Calculated properties

Within PBEsol, a neutral N vacancy (site 2 of 4) in Ga3AlN4 [P3m1] (32-atom cell) is found to have a mean outward shift of the defect site's first shell of neighbours of -0.071 Å and a largest shift of a host atom of 0.079 Å.

Within PBEsol, the neutral Ta vacancy (V_Ta) in L12 TaCo3 (32-atom cell) is found to have a mean outward shift of the defect site's first shell of neighbours of -0.100 Å and a largest shift of a host atom of 0.100 Å.

Within PBEsol, neutral Fe on the Ru site (Fe_Ru) in Fe1 Ru1 S4 [P2/m] (under +1.5% of biaxial strain in the (010) plane (on the ordered crystal's own axes), 24-atom cell) is found to have a mean outward shift of the defect site's first shell of neighbours of -0.062 Å and a largest shift of a host atom of 0.066 Å.

Within PBEsol, the neutral N vacancy (V_N) in As1 In3 N1 P1 [Imm2] (30-atom cell) is found to have a mean outward shift of the defect site's first shell of neighbours of 0.049 Å and a largest shift of a host atom of 0.266 Å.

Neutral Te on the Mo site (Te_Mo) in Mo1 S2 Te2 W1 [P-6m2] (24-atom cell) was studied in PBE+D3(BJ), where its mean outward shift of the defect site's first shell of neighbours equals 0.284 Å and its largest shift of a host atom equals 0.429 Å.

The neutral B vacancy (V_B) (site 3 of 7) in Al1 B7 N8 [Cm] (48-atom cell) was studied in PBE, where its mean outward shift of the defect site's first shell of neighbours equals 0.189 Å and its largest shift of a host atom equals 0.249 Å.

Neutral As on the Sb site (As_Sb) in CuPt-ordered Ga2AsSb (28-atom cell) was studied in PBE, where its mean outward shift of the defect site's first shell of neighbours equals -0.133 Å and its largest shift of a host atom equals 0.137 Å.

Within PBE, the neutral Sn vacancy (V_Sn) in Li1 Sc1 Sn1 [F-43m] (24-atom cell) is found to have a mean outward shift of the defect site's first shell of neighbours of -0.254 Å and a largest shift of a host atom of 0.254 Å.

The neutral O vacancy (V_O) (next to 2 Nb) in Al1 Nb1 O6 Pb2 [P4/mmm] (40-atom cell) was studied in LDA, where its mean outward shift of the defect site's first shell of neighbours equals 0.032 Å and its largest shift of a host atom equals 0.092 Å.

Neutral Sb on the Ga site (Sb_Ga) (site 1 of 2) in Al3 Ga2 Sb5 [R3m] (30-atom cell) was studied in PBE, where its mean outward shift of the defect site's first shell of neighbours equals 0.258 Å and its largest shift of a host atom equals 0.315 Å.

A neutral Li-on-Ru antisite in LiRuN [P63mc] (under +1.6% of biaxial strain in the (0001) plane (on the ordered crystal's own axes), 24-atom cell) was studied in PBEsol, where its mean outward shift of the defect site's first shell of neighbours equals 0.136 Å and its largest shift of a host atom equals 0.593 Å.

Neutral C on the Ge site (C_Ge) (site 1 of 5) in C1 Ge5 Si5 Sn1 [Pm] (24-atom cell) was studied in PBEsol, where its mean outward shift of the defect site's first shell of neighbours equals -0.277 Å and its largest shift of a host atom equals 0.436 Å.

Within r2SCAN, a neutral Si vacancy (site 4 of 5) in Si5C [P-6m2] (36-atom cell) (remark: doubtful: the result may have an error that comes from the set-up or the analysis) is found to have a mean outward shift of the defect site's first shell of neighbours of 0.130 Å.

Within PBE, the neutral Sn vacancy (V_Sn) in Ge2 Si1 Sn1 [R3m] (28-atom cell) is found to have a mean outward shift of the defect site's first shell of neighbours of -0.476 Å and a largest shift of a host atom of 0.666 Å.

The neutral Sn vacancy (V_Sn) (next to 5 S and 1 Se) in S3 Se1 Sn2 [Imm2] (24-atom cell) was studied in PBEsol, where its mean outward shift of the defect site's first shell of neighbours equals -0.367 Å and its largest shift of a host atom equals 2.241 Å.

Within r2SCAN, neutral Cd on the Ga site (Cd_Ga) in spinel CdGa2O4 [Fd-3m] (28-atom cell) is found to have a mean outward shift of the defect site's first shell of neighbours of 0.191 Å and a largest shift of a host atom of 0.234 Å.

The neutral Zn vacancy (V_Zn) (site 2 of 3) in Cd1 S4 Zn3 [P3m1] (32-atom cell) was studied in PBEsol, where its mean outward shift of the defect site's first shell of neighbours equals -0.075 Å and its largest shift of a host atom equals 0.234 Å.

Within PBEsol, neutral Pd on the Sc site (Pd_Sc) in L12 ScPd3 (32-atom cell) is found to have a mean outward shift of the defect site's first shell of neighbours of -0.022 Å and a largest shift of a host atom of 0.022 Å.

Within PBEsol, the neutral O vacancy (V_O) (site 9 of 9) in La5 O9 Y1 [Cm] (30-atom cell) is found to have a mean outward shift of the defect site's first shell of neighbours of 0.011 Å and a largest shift of a host atom of 0.073 Å.

Within rev-vdW-DF2, the neutral B vacancy (V_B) in B1 N1 [Fmm2] (24-atom cell) is found to have a mean outward shift of the defect site's first shell of neighbours of 0.075 Å and a largest shift of a host atom of 0.083 Å.

The neutral W vacancy (V_W) (site 2 of 2) in Mo1 Si8 W3 [P2/m] (24-atom cell) was studied in PBE, where its mean outward shift of the defect site's first shell of neighbours equals -0.060 Å and its largest shift of a host atom equals 0.083 Å.

Within PBE+D3(BJ), the neutral W vacancy (V_W) in S4 Ta1 W1 [P-6m2] (24-atom cell) is found to have a mean outward shift of the defect site's first shell of neighbours of 0.037 Å and a largest shift of a host atom of 0.083 Å.

The neutral Si vacancy (V_Si) in Ni3 Si1 [P4/mmm] (under +2% of biaxial strain in the (001) plane, 32-atom cell) was studied in PBEsol, where its mean outward shift of the defect site's first shell of neighbours equals 0.011 Å and its largest shift of a host atom equals 0.077 Å.

Within PBEsol, the neutral Si vacancy (V_Si) (next to 6 Co, 1 Pd and 6 Si) in Co3 Pd1 Si4 [R3] (32-atom cell) is found to have a mean outward shift of the defect site's first shell of neighbours of -0.010 Å and a largest shift of a host atom of 0.166 Å.